First-principles data

Q: What does DFT (PBEsol) give for an Ir_Cu center in η-Cu2Ti4O (sublattice concentration 1/8)?
A: The electronic density of states near the Fermi level (within about 0.4 eV) is 0.893 states/eV per atom, the cell spin magnetic moment is 0.000 Bohr magnetons and the highest spin magnetic moment among all atomic sites is 0.000 Bohr magnetons.

Q: What does r²SCAN+SOC give for a Hf_Zr center (14-fold site) in Bi2RuZr6 (space group P31m, trigonal) (sublattice concentration 1/18)?
A: The electronic density of states near the Fermi level (within about 0.4 eV) is 0.849 states/eV per atom.

Task: estimate the optB88-vdW result for Al5Cu2Ni2Ru (space group Amm2, orthorhombic).
Answer: electronic density of states near the Fermi level (within about 0.4 eV) 0.302 states/eV per atom

Task: estimate the hybrid DFT (HSE06) result for a Va_Sc^0 center (13-fold site) in Sc3Ge2 (space group R-3, rhombohedral) (supercell of 30 atoms).
Answer: electronic density of states near the Fermi level (within about 0.4 eV) 0.371 states/eV per atom

Task: estimate the DFT (PBEsol) result for a Nb_Ta center in Ta4Zr (space group I4/m, tetragonal) (sublattice concentration 1/20).
Answer: electronic density of states near the Fermi level (within about 0.4 eV) 1.346 states/eV per atom

Q: What does vdW-DF3-opt1 give for a neutral Pd interstitial in PdZrF6 (space group R-3) (32-atom cell)?
A: The electronic density of states near the Fermi level (within about 0.4 eV) is 0.566 states/eV per atom.

Task: estimate the r²SCAN+SOC result for an I_Te center (site 2 of 2) in Nb2Te (space group C2/m, monoclinic) (sublattice concentration 1/12).
Answer: electronic density of states near the Fermi level (within about 0.4 eV) 0.583 states/eV per atom

Task: estimate the hybrid DFT (HSE06) result for a Nb_V^0 center in VNbTa2N4 (space group Pmm2, orthorhombic) (supercell of 32 atoms).
Answer: electronic density of states near the Fermi level (within about 0.4 eV) 0.041 states/eV per atom

Q: What does r²SCAN+rVV10 give for a Si_i^0 center in Ni4ZrHf2Si4 (space group C2/m, monoclinic) (supercell of 33 atoms)?
A: The electronic density of states near the Fermi level (within about 0.4 eV) is 0.379 states/eV per atom.

Q: What does BEEF-vdW give for a Va_Rh^0 center (site 1 of 3) in CuRh5Ti4 (space group P4/mmm, tetragonal) (supercell of 40 atoms)?
A: The electronic density of states near the Fermi level (within about 0.4 eV) is 0.820 states/eV per atom.

Task: estimate the DFT (PBEsol) result for Al6Rh5Ru (space group Immm, orthorhombic).
Answer: electronic density of states near the Fermi level (within about 0.4 eV) 0.183 states/eV per atom, VRH shear modulus G 122.7 GPa, Hill Young's modulus E_H 309.3 GPa, polycrystalline Poisson's ratio ν (Hill average) 0.260, v_L (polycrystal) 6.790 km s⁻¹ and v_t (polycrystal) 3.865 km s⁻¹

Q: What does r²SCAN+rVV10 give for a Ca_Sr center (12-fold site) in Sn2Zn2Sr3 (space group C2/m, monoclinic) (sublattice concentration 1/15)?
A: The electronic density of states near the Fermi level (within about 0.4 eV) is 0.420 states/eV per atom.

Task: estimate the LDA+SOC result for an Au_Cu^0 center (4-fold site) in Cu3AuBa2As4 (space group P-4m2, tetragonal) (supercell of 40 atoms).
Answer: electronic density of states near the Fermi level (within about 0.4 eV) 0.382 states/eV per atom

Task: estimate the r²SCAN+SOC result for SrCa2YPd (space group P2/m).
Answer: electronic density of states near the Fermi level (within about 0.4 eV) 0.842 states/eV per atom

Task: estimate the OFR2 result for AlB2-type MgB2 (space group P6/mmm).
Answer: electronic density of states near the Fermi level (within about 0.4 eV) 0.225 states/eV per atom

Q: What does DFT (PBEsol) give for Pt2VTa (space group C2/m, monoclinic)?
A: The electronic density of states near the Fermi level (within about 0.4 eV) is 0.852 states/eV per atom and the alloy formation enthalpy from the Pmma parent compounds VPt and TaPt is -0.803 meV per atom.

Q: What does hybrid DFT (HSE06) give for a neutral Sc-on-Zn antisite in Sc3Zn2Ga (space group P4/mmm) (24-atom cell)?
A: The electronic density of states near the Fermi level (within about 0.4 eV) is 0.668 states/eV per atom.

Q: What does DFT (r2SCAN) give for a Pd_Te^0 center (site 2 of 8) in Pd2PtHfTe8 (space group P3m1, trigonal) (supercell of 36 atoms)?
A: The electronic density of states near the Fermi level (within about 0.4 eV) is 0.351 states/eV per atom.

Task: estimate the hybrid DFT (HSE06) result for a vanadium-for-Hf substitution in HfScN2 (space group P4/mmm, tetragonal) (sublattice concentration 1/8).
Answer: electronic density of states near the Fermi level (within about 0.4 eV) 0.139 states/eV per atom, spin polarisation near the Fermi level -7.26 %, cell spin magnetic moment 2.714 Bohr magnetons and highest spin magnetic moment among all atomic sites 2.146 Bohr magnetons

Q: What does HSEsol give for a Fe_Ni center (13-fold site) in Ni6Ge2Si (space group P-62m, hexagonal) (sublattice concentration 1/18)?
A: The electronic density of states near the Fermi level (within about 0.4 eV) is 0.231 states/eV per atom, the spin polarisation near the Fermi level is -7.79 %, the cell spin magnetic moment is 2.868 Bohr magnetons and the highest spin magnetic moment among all atomic sites is 2.897 Bohr magnetons.

Q: What does DFT (r2SCAN) give for a P_N center in Zr6CN (space group P-31c, trigonal) (sublattice concentration 1/4)?
A: The electronic density of states near the Fermi level (within about 0.4 eV) is 0.812 states/eV per atom.

Task: estimate the rVV10 result for an I_Te center (site 3 of 4) in Mo3TaS4Te4 (space group Pm, monoclinic) (sublattice concentration 1/8).
Answer: electronic density of states near the Fermi level (within about 0.4 eV) 0.270 states/eV per atom

Q: What does hybrid DFT (HSE06) give for a Sn_i^0 center in Bi2Sn4P (space group R-3m, rhombohedral) (supercell of 28 atoms)?
A: The electronic density of states near the Fermi level (within about 0.4 eV) is 0.331 states/eV per atom.

Q: What does WC give for Hf6CN5 (space group R-3, rhombohedral)?
A: The electronic density of states near the Fermi level (within about 0.4 eV) is 0.231 states/eV per atom.

Task: estimate the DFT (r2SCAN) result for AlAgY (space group P31m, trigonal).
Answer: electronic density of states near the Fermi level (within about 0.4 eV) 0.542 states/eV per atom

Q: What does GFN1-xTB (tight binding) give for NbSi4C5 (space group R3m, rhombohedral)?
A: The electronic density of states near the Fermi level (within about 0.4 eV) is 0.329 states/eV per atom.

Q: What does optB88-vdW give for a Ti_Ru^0 center (next to 4 Al, 1 Nb and 3 Ti) in Al3Ru6NbTi2 (space group C2/m, monoclinic) (supercell of 24 atoms)?
A: The electronic density of states near the Fermi level (within about 0.4 eV) is 0.512 states/eV per atom.

Task: estimate the r²SCAN+SOC result for a Va_Pt^0 center in InAuPtSr (space group R3m, rhombohedral) (supercell of 32 atoms).
Answer: electronic density of states near the Fermi level (within about 0.4 eV) 0.404 states/eV per atom

Task: estimate the optB88-vdW result for an Ag_Ti center in Ti2Hf3C5 (space group C2/m, monoclinic) (sublattice concentration 1/6).
Answer: electronic density of states near the Fermi level (within about 0.4 eV) 0.246 states/eV per atom

Q: What does mBEEF give for a Re_In center in A15 InNb3 (sublattice concentration 1/8)?
A: The electronic density of states near the Fermi level (within about 0.4 eV) is 1.117 states/eV per atom.

Task: estimate the HSE03 result for C40 TaGe2.
Answer: electronic density of states near the Fermi level (within about 0.4 eV) 0.282 states/eV per atom

Q: What does DFT (r2SCAN) give for a Va_Sc^0 center in Ni4ScMg3 (space group P4/mmm, tetragonal) (supercell of 32 atoms) (remark: doubtful: the average over energy may be far from the value at the Fermi level itself, and can even change the other way)?
A: The electronic density of states near the Fermi level (within about 0.4 eV) is 0.509 states/eV per atom.